{"formula": "tetragonal NiRu₂Hf₃", "sg": "P4/mmm, No. 123", "xc": "SevenNet-l3i5 (machine-learned potential)", "elastic constant C44 [GPa]": 26.82, "Poisson's ratio (Hill average)": 0.412, "longitudinal speed of sound in a polycrystal [km/s]": 4.178, "transverse speed of sound in a polycrystal [km/s]": 1.613, "elastic Debye temperature [K]": 211.9}
{"formula": "cubic Ir₂Si", "sg": "Fm3̄m, No. 225", "xc": "HSE06 hybrid DFT", "elastic constant C44 [GPa]": 7.39, "Poisson's ratio (Hill average)": 0.426, "longitudinal speed of sound in a polycrystal [km/s]": 4.668, "transverse speed of sound in a polycrystal [km/s]": 1.680, "elastic Debye temperature [K]": 232.6}